r²SCAN predicts that Fe4Ti2SiGe (P4/mmm) (3 + 3 superlattice) has a hole mass (harmonic mean over directions) of 0.442 m_e.
PET-OMat-S (machine-learned potential) predicts that orthorhombic Co₄AlNb (Pmma, orthorhombic) (superlattice, 2/2 stacking) has a volume of 12 Å³ per atom.
PET-OMat-S (machine-learned potential) gives monoclinic CoSrBaGe (Pm, monoclinic) (superlattice, 1/1 stacking) a volume of 34 Å³ per atom.
r²SCAN gives tetragonal Cu₂Co₈NbTa (P4̄m2, tetragonal) (superlattice, 1/1 stacking) a calculated band gap of 0.0 eV.